With r2SCAN meta-GGA, we obtain for an In atom (bonded to 6 O; to 5 O without the defect; 2.75 Å from the defect) at interstitial H (charge -1; as a hydroxyl; nearest metals Ga at 2.6 Å, Ga at 2.7 Å, In at 2.7 Å, In at 2.8 Å and In at 3.2 Å) in amorphous indium gallium zinc oxide with an atomic ratio of In:Ga:Zn = 3:1:1 (remark: not checked against measurements; a learned potential made the glass; metals trap two of the electrons, and in HSE06 such forms are almost never as stable as charge +1; without the cell's charged background, about 0.2 eV higher per unit of positive charge; with the core hole its sign may differ) an initial-state In 1s binding-energy shift (relative to its element's mean in the defect-free film) of 0.00 eV and an initial-state In 1s binding-energy shift (relative to the same atom without the defect) of -0.14 eV.

Calculations on Be on Ga's site in wurtzite GaN in P63mc (charge 0, spin 1/2, about C3v symmetry, nucleus: Ga with 4 N at 1.94 to 1.95 Å, 4.37 Å from the atom with the most spin, mean of 6 alike) with PBEsol on HSE06 geometries (remark: the isotropic part lacks core polarization) yield an isotropic ⁶⁹Ga hyperfine coupling a of -8.05 MHz and an axial ⁶⁹Ga hyperfine coupling b (A∥ = a + 2b) of 0.93 MHz.

Calculations on a Cl atom (bonded to Si; accepting an H bond from N; one of 2 alike) of intact adsorbed SiH2Cl2 on AlN(10-10) fully covered with Al-OH and N-H groups (one OH per top Al, one H per top N) (areal coverage of 1.08 per square nanometer) with r2SCAN on r2SCAN+rVV10 geometries (remark: the surface is metastable, as it has a lower form) yield a Bader charge of Cl (ground state) of -0.78 e, a Bader charge of Cl (with the core hole, counting its charge) of 0.01 e, an adsorbate's gain of Bader electrons with the core hole (which overstates the charge transfer) of 0.11 and a range of the initial-state Cl 2p3/2 shifts over the like atoms (highest less lowest) of 0.07 eV.

With rev-vdW-DF2, we obtain for the reaction Mo(C6H6)2* + O* → Mo(C6H6)* + cyclo[CH(O)CHCHCHCHCH]* on Mo(110) precovered with 4.6 O per nm² (surface cell area 1.75 nm²) (remark: this method missed its lab check on clean surfaces' barriers; the path may rise further; only an estimate, as no saddle converged) an activation barrier from the separately adsorbed reactants of 1.30 eV.

Calculations on substitutional Co on the Ru site at the Σ5(210)[001] symmetric tilt grain boundary of CsCl-type RuAl (solute coverage of 0.84 nm⁻²) with r2SCAN + Landauer transport (remark: this method missed its lab check on pure metals' clean boundaries; what a magnetic solute adds depends strongly on the functional; may not be converged) yield a specific resistance of one spin channel alone (spin up) of 4.00 fΩ m² and a specific resistance of one spin channel alone (spin down) of 4.01 fΩ m².

Calculations on interstitial H near the interface of HfSiO4 on Si(001) (0.2 Å into the amorphous HfSiO4 from interface 2, the lower (001) face of Si against HfSiO4, bonded to 1 O at charge +1, bonded to 1 Si at charge -1) with HSE06 hybrid DFT (remark: one site in one model; its depth differs with its charge; this method missed its lab check; includes rebonding) yield a vertical level above valence band of Si (charge 0 to +1) of -0.12 eV, a relaxation energy after the vertical transition (charge 0 to +1) of 0.77 eV and a mass-weighted displacement ΔQ between the charge states (+1/0) of 9.1 amu^½ Å.

Calculations on a pair made of an interstitial F atom and Si-site Be in 4H-carborundum (4H polytype, charge 0, spin 1/2, on the hexagonal site of Si, about Cs symmetry, nucleus: C with 3 Si at 1.84 to 1.85 Å, with the most spin) with PBEsol on HSE06 geometries yield an isotropic ¹³C hyperfine coupling a of 52.9 MHz, an axial ¹³C hyperfine coupling b (A∥ = a + 2b) of 51.5 MHz and a net spin on the atom (in its Voronoi cell) of 0.550 electrons.

Calculations on a perfect crystal of hcp Ru (pulled normal to (10-13) at 0 K with the lateral lattice held and no shear, in its smallest cell, which allows no slip) with GGA-PBEsol (remark: not checked against measurements) yield an ideal tensile strength (the highest normal stress) of 42.8 GPa.

Calculations on a pair made of Si-site Hf and Si-site Hf in low quartz (silicon(IV) oxide) (charge -1, spin 1/2, about C1 symmetry, nucleus: Si with 4 O at 1.58 to 1.63 Å, 5.15 Å from the atom with the most spin) with PBEsol on HSE06 geometries (remark: the isotropic part lacks core polarization) yield an isotropic ²⁹Si hyperfine coupling a of -14.9 MHz and an axial ²⁹Si hyperfine coupling b (A∥ = a + 2b) of -0.79 MHz.

Calculations on interstitial hydrogen close to the interface of o-HfO2(100) with amorphous Al2O3 (on the a-Al2O3 side, 3.6 Å from interface 1, bonds: 1 O at charge +1, 2 Al at charge -1) with HSE06 hybrid DFT (remark: one site in one model; includes a wider rearrangement of the stack; this method missed its lab check; includes rebonding) yield a mass-weighted displacement ΔQ between the charge states (+1/-1) of 12.9 amu^½ Å.

With ωB97M-V/SMD//B3LYP-D4, we obtain for SiCN etching by aqueous OH⁻ plus N(CH3)4⁺ (cluster Si(CH3)2(NH2)-NHSiH3, Si-N bond broken) (3 more waters included explicitly, 1 mol dm⁻³ etchant with its components already associated, proceeds associatively) (remark: this method missed its lab check; the change with temperature is unreliable; ωB97M-V's Si-N barriers are far below those from measured etch rates) a Gibbs energy barrier at 80 °C (largest rise from the reactants or any minimum reached first) of 91.5 kJ/mol and a log10 of the Eyring rate per bond in s⁻¹ (80 °C, 1 mol/L of preassociated etchant) of -0.7.

With rev-vdW-DF2, we obtain for the reaction CH3CNCH3* → CH3CNCH2* + H* on Co/Si-terminated CoSi2(110) (remark: not checked against measurements) a reaction energy (each species adsorbed separately) of 0.40 eV.

With HSE06 hybrid DFT, we obtain for an O vacancy with added S near the interface of amorphous HfO2 on amorphous SiO2 (1.2 Å into the amorphous HfO2 from interface 1) (remark: one site in one model; the defect moves or rebonds away from this site; includes a wider rearrangement of the stack; an unsure charge correction; not checked against measurements) a binding energy (positive if bound) relative to a free S atom (charge +1 before and after) of 3.73 eV.

With PBE0-D3(BJ) on r2SCAN+rVV10 geometries, we obtain for the reaction Si-Si + NH3 → Si-NH2 + H-Si of one molecule with one Si-Si bond in hydrogenated silicon-rich silicon nitride (SRN, a-SiN:H, H atomic fraction 13%) represented by Si52N56H16 (attack on Si bonded to 3 N and 1 Si at one representative 2.34 Å bond, displacing Si bonded to 2 N and 2 Si at 98°, 118° and 121° to the breaking bond) (remark: barely checked against measurements; the glass is a bond-switching model; other bonds change too; probably about 0.2 eV too low, to judge by coupled cluster on molecules; leaves out any barrier to the bond's final parting) a transition-state energy (relative to the free gas and the empty glass) of 2.30 eV.

Calculations on a free-standing 1.84 nm thick (001) film of PdSi in Pnma (24 atomic layers, both faces Si-terminated and cut 0.73 Å above the next Pd layer, 300 K, current along [100]) with r2SCAN meta-GGA (remark: not checked against measurements) yield a ballistic conductance per width (Fermi level shifted by -0.2 eV) of 9.67 G₀/nm, a ballistic conductance per width (Fermi level shifted by -0.1 eV) of 9.23 G₀/nm, a ballistic conductance per width (Fermi level shifted by +0.1 eV) of 11.7 G₀/nm and a ballistic conductance per width (Fermi level shifted by +0.2 eV) of 13.0 G₀/nm.

With HSE06 on r2SCAN geometries, we obtain for a Ga atom (bonded to 4 O; 2.44 Å from the defect) at interstitial H (charge +1; as a hydroxyl; nearest metals Ga at 2.4 Å, In at 2.6 Å, Ga at 2.7 Å, Zn at 2.9 Å and Ga at 3.2 Å) in amorphous indium gallium zinc oxide with an atomic ratio of In:Ga:Zn = 1:3:2 (remark: such values missed their lab check; a learned potential made the glass) a quadrupole coupling C_Q of ⁷¹Ga of -18.3 MHz.

With r2SCAN+rVV10, we obtain for the etch step SF4(g) → F (on 1 Si) + SF3 (on 1 Si) (SF4 breaking its S-F bond) on clean Si(111)-(2×2) adatom–rest-atom surface (1.54 nm² surface cell) (remark: not checked against measurements) an adsorption energy before reaction (negative if bound) of -0.65 eV and a reaction energy (from the separated reactants to the product) of -3.87 eV.

Calculations on orthorhombic elemental phosphorus in #64 (A17 type, a < c < b, [001] tensile loading with all other stress components relaxed) with r2SCAN+rVV10 yield a Young's modulus (at small strain) of 51 GPa.

Calculations on a Si atom (bonded to 3 H and N) of intact adsorbed SiH3(NMe2) on bare Al(111) (coverage 0.91 per nm²) with RPBE ΔSCF on r2SCAN+rVV10 geometries (remark: not checked against measurements) yield a core-level Si 2p3/2 binding-energy shift (relative to Si bonded to 3 H and N in gaseous SiH3(NMe2), after adding the adsorbate-free surface's work function) of -0.96 eV.

With r2SCAN meta-GGA, we obtain for a Zn atom (bonded to 4 O; 3.26 Å from the defect) at an O vacancy holding one H (charge -1; as H on metal; the missing O was bonded to 1 In and 2 Zn; nearest metals Zn at 1.2 Å, In at 1.8 Å, Zn at 2.0 Å, Zn at 3.2 Å and Zn at 3.3 Å) in amorphous indium gallium zinc oxide with an atomic ratio of In:Ga:Zn = 2:1:3 (remark: not checked against measurements; a learned potential made the glass; it may ionize in a larger cell; metals trap two of the electrons, and in HSE06 such forms are almost never as stable as charge +1; without the cell's charged background, about 0.2 eV higher per unit of positive charge; with the core hole its sign may differ) an initial-state Zn 1s binding-energy shift (relative to its element's mean in the defect-free film) of 0.27 eV and an initial-state Zn 1s binding-energy shift (relative to the same atom without the defect) of -0.04 eV.

Calculations on B-site Ir in cubic boron monoarsenide in #216 with HSE06 hybrid DFT (remark: spin-orbit coupling matters here, and is left out; less sure for a partly filled d or f shell) yield a transition level above valence band (+1/0) of 0.68 eV, a transition level below conduction band (+1/0) of 1.14 eV, a transition level above valence band (0/-1) of 1.49 eV and a transition level below conduction band (0/-1) of 0.33 eV.

Calculations on Na on Mg's site next to a vacancy of Mg in MgO in Fm-3m (charge 0, spin 3/2, about Cs symmetry, nucleus: O with 4 Mg at 2.02 to 2.17 Å and 1 Na at 2.25 Å, with the most spin, mean of 2 alike) with HSE06 hybrid DFT yield a principal ¹⁷O hyperfine value (smallest in size) of 25.1 MHz, a principal ¹⁷O hyperfine value (middle in size) of 26.1 MHz, a principal ¹⁷O hyperfine value (largest in size) of -92.3 MHz and a core-polarization part of the isotropic ¹⁷O hyperfine coupling of 33.3 MHz.

Calculations on Al-site P in cubic ordered AlSb0.125As0.875 in #216 (ordered alloy, 16e site, 3 As + 1 Sb neighbours at a mean 2.49 Å) with r2SCAN meta-GGA yield a unpaired electrons (charge +2) of 0.0, a unpaired electrons (charge +1) of 1, a unpaired electrons (charge 0) of 0.0 and a local moment on the P atom (charge +1, in its PAW sphere) of 0.11 μB.

Calculations on Mo-site Ni in 2H-molybdenum(IV) selenide in #194 with HSE06 hybrid DFT (remark: less sure for a partly filled d or f shell; a charge may not be stable; this method missed its lab check) yield a transition level above valence band (+1/0) of 0.08 eV, a transition level below conduction band (+1/0) of 1.34 eV, a transition level above valence band (-1/-2) of 1.17 eV and a transition level below conduction band (-1/-2) of 0.24 eV.